Calculated properties

Within r2SCAN+rVV10, amorphous SiZrHfAlO$_x$N$_y$ (Si:Zr:Hf:Al = 30:27:24:19, O:N = 69:31) (remark: a learned potential made the glass) is found to have a mean Born charge (Al) of 2.88 e, a mean Born charge (Hf) of 4.71 e, a mean Born charge (N) of -2.71 e, a mean Born charge (O) of -2.29 e, a mean Born charge (Si) of 3.37 e and a mean Born charge (Zr) of 4.82 e.
Within r2SCAN+rVV10, amorphous In$_{0.62}$Sn$_{0.38}$O$_{1.69}$ (remark: a learned potential made the glass) is found to have a mean Born charge (In) of 3.33 e, a mean Born charge (O) of -2.13 e and a mean Born charge (Sn) of 4.03 e.
Within r2SCAN+rVV10, amorphous In$_{0.56}$Si$_{0.25}$Sn$_{0.11}$Zn$_{0.08}$O$_{1.64}$ (remark: a learned potential made the glass) is found to have a mean Born charge (In) of 3.26 e, a mean Born charge (O) of -1.97 e, a mean Born charge (Si) of 3.27 e, a mean Born charge (Sn) of 3.87 e and a mean Born charge (Zn) of 2.10 e.
amorphous Ge$_{21}$Se$_{35}$Sn$_6$Te$_{38}$ was studied in r2SCAN+rVV10 (remark: a learned potential made the glass), where its mean Born charge (Ge) equals 2.36 e, its mean Born charge (Se) equals -1.58 e, its mean Born charge (Sn) equals 2.99 e and its mean Born charge (Te) equals -0.26 e.
amorphous Al$_{0.4}$Hf$_{0.3}$Si$_{0.3}$O$_{1.8}$ was studied in r2SCAN+rVV10 (remark: a learned potential made the glass), where its mean Born charge (Al) equals 2.87 e, its mean Born charge (Hf) equals 4.47 e, its mean Born charge (O) equals -1.95 e and its mean Born charge (Si) equals 3.37 e.
Within r2SCAN+rVV10, amorphous SiMgO$_x$N$_y$ (Si:Mg = 64:36, O:N = 37:63) (remark: a learned potential made the glass) is found to have a mean Born charge (Mg) of 2.08 e, a mean Born charge (N) of -2.31 e, a mean Born charge (O) of -1.96 e and a mean Born charge (Si) of 3.07 e.
Within r2SCAN+rVV10, amorphous Si$_{0.54}$La$_{0.4}$B$_{0.06}$O$_{1.77}$ (remark: a learned potential made the glass) is found to have a mean Born charge (B) of 2.30 e, a mean Born charge (La) of 3.98 e, a mean Born charge (O) of -1.96 e and a mean Born charge (Si) of 3.22 e.
Within r2SCAN+rVV10, amorphous Si$_{0.7}$Zn$_{0.24}$Al$_{0.06}$O$_{1.73}$ (remark: a learned potential made the glass) is found to have a mean Born charge (Al) of 2.68 e, a mean Born charge (O) of -1.66 e, a mean Born charge (Si) of 3.20 e and a mean Born charge (Zn) of 1.95 e.
Within r2SCAN+rVV10, amorphous SiCaBO$_x$N$_y$ (Si:Ca:B = 65:19:16, O:N = 62:38) (remark: a learned potential made the glass) is found to have a mean Born charge (B) of 1.98 e, a mean Born charge (Ca) of 2.41 e, a mean Born charge (N) of -2.14 e, a mean Born charge (O) of -1.84 e and a mean Born charge (Si) of 3.18 e.
Within r2SCAN+rVV10, amorphous Y55Hf45 oxynitride with 27% N (remark: a learned potential made the glass) is found to have a mean Born charge (Hf) of 4.47 e, a mean Born charge (N) of -3.07 e, a mean Born charge (O) of -2.57 e and a mean Born charge (Y) of 3.82 e.
Within r2SCAN+rVV10, amorphous Sn79W13Ga8 oxide (remark: a learned potential made the glass) is found to have a mean Born charge (Ga) of 3.21 e, a mean Born charge (O) of -2.04 e, a mean Born charge (Sn) of 4.17 e and a mean Born charge (W) of 5.53 e.
amorphous La$_{0.5}$Ti$_{0.5}$O$_{1.75}$ was studied in r2SCAN+rVV10 (remark: a learned potential made the glass), where its mean Born charge (La) equals 4.31 e, its mean Born charge (O) equals -2.53 e and its mean Born charge (Ti) equals 4.55 e.
Within r2SCAN+rVV10, amorphous Si56Li29Y15 oxide (remark: a learned potential made the glass) is found to have a mean Born charge (Li) of 1.07 e, a mean Born charge (O) of -1.76 e, a mean Born charge (Si) of 3.16 e and a mean Born charge (Y) of 3.58 e.
amorphous Hf$_{0.82}$Lu$_{0.18}$O$_{1.91}$ was studied in r2SCAN+rVV10 (remark: a learned potential made the glass), where its mean Born charge (Hf) equals 4.96 e, its mean Born charge (Lu) equals 3.81 e and its mean Born charge (O) equals -2.48 e.
amorphous Hf71Ta29 oxide was studied in r2SCAN+rVV10 (remark: a learned potential made the glass), where its mean Born charge (Hf) equals 5.13 e, its mean Born charge (O) equals -2.50 e and its mean Born charge (Ta) equals 5.88 e.
amorphous Hf$_{0.71}$Ti$_{0.29}$O$_2$ was studied in r2SCAN+rVV10 (remark: a learned potential made the glass), where its mean Born charge (Hf) equals 5.13 e, its mean Born charge (O) equals -2.51 e and its mean Born charge (Ti) equals 4.79 e.